First-principles data

Task: estimate the DFT (r2SCAN) result for ZrIrPtNi in Pmmm.
Answer: formation energy -0.80 eV/atom

Q: What does DFT (r2SCAN) give for La4PAsSb2 in P2/m (remark: without LO-TO splitting)?
A: The highest zone-center phonon frequency is 205 cm-1.

Task: estimate the DFT (LDA) result for NiGa2Se4 in I-4.
Answer: net magnetic moment 0.18 μB/atom

Q: What does DFT (r2SCAN) give for Mg2CoZn2Ag in C2/m?
A: The volume is 15.6 Å³/atom.

Q: What does DFT (r2SCAN) give for RbCsAg3AuP2 in Cm?
A: The calculated band gap is 1.14 eV.

Task: estimate the PET-OMAD-S (machine-learned potential) result for Hf2TaC2N in I4mm.
Answer: elastic constant C44 125.4 GPa, Poisson's ratio (Hill average) 0.239, longitudinal speed of sound in a polycrystal 5.889 km/s, transverse speed of sound in a polycrystal 3.448 km/s and elastic Debye temperature 504.3 K

Q: What does DFT (PBEsol) give for TiMn2Ga in Fm-3m (remark: doubtful)?
A: The volume is 12.6 Å³/atom.

Q: What does DFT (LDA) give for AgCuCdSnSeS3 in P1 (-3% biaxial strain in the (010) plane)?
A: The energy relative to the unstrained cell is 9.046 meV/atom and the mean in-plane stress, positive in tension is -2.108 GPa.